DFT results

r2SCAN+rVV10 run on (SH + H)/Ge(100)-(2×1) with one pair on every dimer and all pairs oriented alike along the row, band of the Ge-S stretch of S bonded to Ge and Hf (mixed with the Hf-S stretch of S bonded to Ge and Hf; one mode per cell) at the reacting site after the step S-H* + Hf(NMe2)4 → S-Hf(NMe2)3* + HNMe2, slab model with a cell area of 1.3 nm² (remark: the product may have lower forms) finished: harmonic wavenumber = 407 cm-1, harmonic wavenumber with D in place of H = 406 cm-1